First-principles data

Task: estimate the DFT (r2SCAN) result for Nb5Ni (Cmmm) (+2% uniaxial strain along [001]).
Answer: maximum first-shell bond length around niobium 3.365 Å and mean transverse normal strain -0.679 %

Q: What does DFT (PBEsol) give for disilver carbonate (Ag2CO3) (P2_1/m) (ε_[001] = +2%, uniaxial) (remark: doubtful: it relaxed to a cell whose proportions differ from the given one's by over 8%)?
A: The electron band mass is 0.79 m₀.

Task: estimate the DFT (PBEsol) result for Pd4Zn5 (I4/mmm).
Answer: computed band gap Eg 0.0 eV

Task: estimate the PET-OMAD-S+D3(BJ) (machine-learned potential) result for LiTCB (LiBC4N4) (P-43m).
Answer: longitudinal wave speed cL in a polycrystal 5.299 km s⁻¹, polycrystalline transverse sound velocity 1.293 km s⁻¹ and elastic Debye temperature θD 173.8 K

Q: What does DFT (r2SCAN) give for La2Nb2C3 (C2/m)?
A: The enthalpy of formation is -0.4 eV per atom.

Task: estimate the PBEsol+SOC result for Mn2Rh3As (P-3m1) (at the lattice parameters of Mn2Rh3Sb).
Answer: average DOS within approximately ±0.2 eV of the Fermi level 0.616 states/eV per atom, largest local spin magnetic moment μ_spin 3.770 μB and highest atom-resolved orbital moment mL in absolute value 0.024 μB

Task: estimate the DFT (PBEsol) result for Sb4MnSe8 (R-3m) (at the lattice parameters of Ti4MnSe8).
Answer: average DOS within approximately ±0.4 eV of the Fermi level 0.396 states/eV per atom, spin polarization around the Fermi energy -2.01 % and largest local spin magnetic moment μ_spin 2.816 μB

Q: What does DFT (PBEsol) give for MnFePtNi (Pmmm) (biaxially strained by +1.5% in the (001) plane)?
A: The computed band gap Eg is 0.0 eV.

Q: What does HSE06+D3 give for GaBiS (C2/m) ((100) in-plane biaxial strain of +1%, no out-of-plane cell relaxation)?
A: The computed direct band gap is 0.839 eV, the energy relative to the unstrained structure is 0.803 meV/atom and the average in-plane normal stress (+ tensile, − compressive) is 0.563 GPa.

Q: What does hybrid DFT (HSE06) give for Ba3C (Cmme) (at the lattice parameters of Ba3O)?
A: The average DOS within approximately ±0.2 eV of the Fermi level is 0.889 states/eV per atom.

Task: estimate the DFT (r2SCAN) result for Nb2CoAl3 (Cmmm).
Answer: lattice parameter a 3.802 Å, lattice constant b 12.22 Å, unit-cell parameter c 3.960 Å, crystallographic density Dx 5.878 g/cc and mean nearest-neighbor separation 2.727 Å

Q: What does r2SCAN+D3(BJ) give for InB7P6As2 (P3m1) ((0001) in-plane biaxial strain of +1.6%, no out-of-plane cell relaxation)?
A: The average DOS within approximately ±0.4 eV of the Fermi level is 0.109 states/eV per atom, the energy relative to the unstrained structure is 7.859 meV/atom and the average in-plane normal stress (+ tensile, − compressive) is 5.811 GPa.

Q: What does DFT (r2SCAN) give for CoNi4Ag3 (P4mm) (biaxially strained by +3% in the (100) plane)?
A: The average DOS within approximately ±0.2 eV of the Fermi level is 0.833 states/eV per atom, the spin polarization around the Fermi energy is -63.93 % and the largest local spin magnetic moment μ_spin is 2.045 μB.

Q: What does r2SCAN+rVV10 give for Nb3VSe8 (P-6m2)?
A: The volume is 22 Å³ per atom.

Q: What does hybrid DFT (HSE06) give for PbGeSeO6 (P312) (-1.5% uniaxial strain along [0001])?
A: The mean transverse normal strain is 0.252 %.

Q: What does DFT (PBEsol) give for LaCr7O12 (Im-3) (remark: doubtful)?
A: The average DOS within approximately ±0.4 eV of the Fermi level is 0.459 states/eV per atom.

Q: What does MACE-MPA-0+D3(BJ) (machine-learned potential) give for ordered W0.75Mo0.25SeTe (Cm)?
A: The Hill-averaged shear modulus GH is 29.62 GPa, the E_Hill is 75.97 GPa and the Poisson's ratio (Hill) is 0.282.

Task: estimate the DFT (PBEsol) result for Sr4AuZn3 (Pmm2) (remark: without LO-TO splitting).
Answer: highest-frequency Γ mode without LO–TO splitting 159 cm-1

Q: What does DFT (PBEsol) give for Ag2CuSiTe4 (I-42m)?
A: The enthalpy of formation is 0.0 eV per atom.

Q: What does PBEsol+D3 give for In4GaAlP6 (Cm) (remark: doubtful: it includes the strain energy of another functional's geometry)?
A: The enthalpy of formation is -0.3 eV per atom.

Q: What does BLYP give for ordered AgAl0.5In0.5STe (C2)?
A: The computed band gap Eg is 0.7 eV.

Q: What does vdW-DF3-opt1 give for ordered Sr0.5Ca0.5As2 (C2/m)?
A: The average DOS within approximately ±0.2 eV of the Fermi level is 0.404 states/eV per atom.

Task: estimate the PET-OMat-S (machine-learned potential) result for CdPb2SnS4 (C2/m).
Answer: Hill-averaged shear modulus GH 20.61 GPa, E_Hill 54.81 GPa, Poisson's ratio (Hill) 0.330, longitudinal wave speed cL in a polycrystal 3.552 km s⁻¹, polycrystalline transverse sound velocity 1.791 km s⁻¹ and elastic Debye temperature θD 204.5 K

Q: What does DFT (PBEsol) give for VFe (Imma)?
A: The Poisson's ratio (Hill) is 0.309, the longitudinal wave speed cL in a polycrystal is 6.275 km s⁻¹, the polycrystalline transverse sound velocity is 3.299 km s⁻¹ and the elastic Debye temperature θD is 487.5 K.

Q: What does DFT (r2SCAN) give for BaCrFeP2O8 (R3)?
A: The net magnetic moment μ is 0.5 μB per atom.

Q: What does hybrid DFT (HSE06) give for Cs2H2Te (C2/c) (-1% biaxial strain in the (010) plane) (remark: doubtful)?
A: The orientationally averaged effective hole mass (harmonic average) is 2.014 m₀.

Q: What does TM give for Cu2SnTe3 (Imm2)?
A: The computed band gap Eg is 0.0 eV.

Q: What does DFT (r2SCAN) give for Zr5Sb4 (P6_3/mcm) (biaxially strained by -3% in the (11-20) plane)?
A: The out-of-plane strain normal to (11-20) is 2.927 %.

Q: What does rev-vdW-DF2 give for a nanosheet of titanium disulphide (TiS2) (at the lattice parameters of HfS2)?
A: The computed band gap Eg is 0.6 eV.

Task: estimate the HSE06+D3 result for ZrP2O6H2 (P-3m1) (+0.8% biaxial strain in the (0001) plane).
Answer: computed direct band gap 6.049 eV, energy relative to the unstrained structure 0.996 meV/atom and average in-plane normal stress (+ tensile, − compressive) 1.710 GPa

Task: estimate the DFT (PBEsol) result for AgCu2Al (P4/mmm).
Answer: volume 13 Å³ per atom

Task: estimate the r2SCAN+D3(BJ) result for ZrSe2O6 (P-3m1) (+3% biaxial strain in the (0001) plane, other dimensions held).
Answer: computed direct band gap 4.364 eV